We ran optPBE-vdW on In substituting for Si in beta-Sr2SiO4 (P21/c) (1 in 4) and found that its calculated max. energy gap near E$_F$ is 2.898 eV and its calculated gap between the highest occupied and lowest unoccupied levels is 0.634 eV.